{"formula": "Ag2HgGeSeS3", "sg": "Cm", "xc": "HSE06", "computed minimum direct band gap [eV]": 1.04}
{"formula": "Ni₄Sc₃Y", "sg": "#166", "case": "(112̄0) surface, NSP calculation", "xc": "r²SCAN", "work function φ [eV]": 3.41}